DFT results

The nitrogen-zirconium pair (N(i)–Zr(Al)) in wurtzite AlN in P63mc (charge -1, spin 1/2, about C1 symmetry, nucleus: Al with 5 N at 1.89 to 1.97 Å, 1.89 Å from the atom with the most spin) was studied in DD-PBE0 on HSE06 geometries (remark: this charge is never the stable one), where its ²⁷Al quadrupolar coupling constant equals 4.39 MHz and its spin-up minus spin-down electron count in the atom's Voronoi cell equals 0.001 electrons. Within DD-PBE0 on HSE06 geometries, substitutional rhenium on the aluminum site (Re(Al)) in alpha-Al2O3 (charge -1, spin 1/2, about C1 symmetry, nucleus: Al with 6 O at 1.85 to 2.00 Å, 3.55 Å from the atom with the most spin) is found to have a ²⁷Al quadrupolar coupling constant of -5.46 MHz and a spin-up minus spin-down electron count in the atom's Voronoi cell of 0.004 electrons.